DFT results

## α-cristobalite SiO<sub>2</sub>(101) at a surface fluorine coverage of 4.9 nm⁻², C atom (bonded to 3 H and C; one of 2 alike) of intact adsorbed AlMe2(OiPr), surface coverage 0.61 nm⁻²
r2SCAN on r2SCAN+rVV10 geometries results
Bader charge of C (ground state): 0.04 e
Bader charge of C (with the core hole, counting its charge): -1.11 e
adsorbate's gain of Bader electrons with the core hole (which overstates the charge transfer): 0.07
range of the initial-state C 1s shifts over the like atoms (highest less lowest): 0.31 eV